First-principles data

near-interface oxygen vacancy in a-ZrO2/a-Al2O3, z = 1.8 Å into amorphous ZrO2, with z = 0 at interface 1
functional: r2SCAN
remark: one site in one model; the glass itself may hold the carrier; the same calculation in HSE06 missed its lab check
thermodynamic charge-state transition energy (+1/0) measured from the valence band top of amorphous ZrO2: 3.79 eV